We ran ωB97M-V//ωB97X-D3(BJ) on the gas-phase dissociative electron attachment e⁻ + InCl2(OEt) → InCl2⁻ + OEt (remark: not checked against measurements; a structure keeps a stray imaginary mode) and found that its thermochemical threshold energy at 0 K is -0.45 eV.
We ran B2GP-PLYP-D3(BJ)//ωB97X-D3(BJ) on the gas-phase dissociative electron attachment e⁻ + SiPh(OMe)3 → SiPh(OMe)2⁻ + OCH3 (remark: not checked against measurements) and found that its thermochemical threshold energy at 0 K is 3.88 eV.